Calculated properties

Compound; Case; Method; Remark; log₁₀ of the net reaction rate per surface site (s⁻¹) at 250 °C, side reactions ignored; log₁₀ of the net reaction rate per surface site (s⁻¹) at 400 °C, side reactions ignored; log₁₀ of the net reaction rate per surface site (s⁻¹) at 550 °C, side reactions ignored
OH-terminated amorphous Al2O3 (7.2 OH nm⁻²); "reaction O-H* + MoCl5 → O-MoCl4* + HCl at a full inhibitor layer of pivalic acid (bound by tBuCOOH + OH* → C5H9O2* + H2O; 3.6 per nm²), at a gas pressure of 10 Pa, in a 1.11 nm² simulation cell"; transition-state theory on rev-vdW-DF2//r²SCAN+rVV10; "not checked against measurements; from a constrained structure, not a true saddle; one patch of a glass that a learned potential made; the final products' energy is unknown; the slab has a lower form; with estimated vibrations"; -43.8; -34.6; -28.7